Crystal  System  Functional  Remark  log10 uptake rate on Cu(111) minus log10 uptake rate on SiO2 at 150 °C
bare Cu(111) as against amorphous SiO2 with 4.1 × 10¹⁴ OH/cm²  initial uptake of tetrakis(ethylmethylamido)hafnium after the inhibitor acetic acid (100 Pa; a layer with a one-molecule gap in each cell wherever it stays), precursor at 10 Pa  transition-state theory on rev-vdW-DF2//r2SCAN+rVV10 (no better than guessing on published processes)  this method missed its lab check on sticking probabilities; first steps on ideal surfaces, not a film's selectivity; one patch of a glass that a learned potential made; the slab has a lower form; this approach missed its lab check on selectivity; uptake on Cu(111) is rough; uptake on SiO2 is rough  -13.9